{"compound": "Heusler Co2TiSn", "space_group": "Fm-3m", "system": "(110) face, terminated by Co2TiSn over Co2TiSn", "method": "DFT (r2SCAN)", "outward relaxation of surface Co atoms relative to the slab center [Å]": -0.12, "outward relaxation of surface Ti atoms relative to the slab center [Å]": -0.09, "outward relaxation of surface Sn atoms relative to the slab center [Å]": 0.21}
{"compound": "BaAl2Si2", "space_group": "I4/mmm", "system": "(101) surface, ending in Si over Al", "method": "DFT (r2SCAN)", "outward relaxation of surface Si atoms relative to the slab center [Å]": -0.07}
{"compound": "SrAu2Sn2", "space_group": "P4/nmm", "system": "(100) surface, ending in SrAu2Sn2 over SrAu2Sn2", "method": "DFT (r2SCAN)", "outward relaxation of surface Sr atoms relative to the slab center [Å]": -0.23, "outward relaxation of surface Au atoms relative to the slab center [Å]": -0.16}
{"compound": "α-ZnP2", "space_group": "P4_32_12", "system": "(101) face, terminated by Zn (out of ZnP) over P (out of ZnP) and P", "method": "DFT (r2SCAN)", "outward relaxation of surface Zn atoms relative to the slab center [Å]": -1.28}